First-principles data

SCAN predicts that cubic ZnTiIrGa (F-43m) (in the MgTiIrGa lattice) has a theoretical band gap of 0.44 eV.
optB88-vdW gives rhombohedral NaRb2TlF6 (R-3) (-2.25% isotropic strain within the (0001) plane) a theoretical band gap of 3.80 eV.
r2SCAN50 predicts that TeSe3O (P1) (-1% biaxial strain in the (010) plane) has a theoretical band gap of 4.47 eV.
r2SCAN+D3(BJ) predicts that orthorhombic CuSnO3 (copper metastannate) (Pmma) has a theoretical band gap of 0.00 eV.